crystal  space group  method  result
Mg3GaP3  P21/c  DFT (r2SCAN)  magnetic moment per atom 0.00 μB per atom
CuNiF4  Cmmm  r²SCAN, with faces that a learned potential relaxed and DFT didn't  5 nm particle formation energy from slabs optimized with a machine learning potential rather than DFT -1.955 eV atom⁻¹